Simulation summary

PBEsol gives Si: silicon with 1 Al and 1 F added, in charge state +1, structure 0a6ecc a relative energy (starting structure = 0) of -0.31 eV.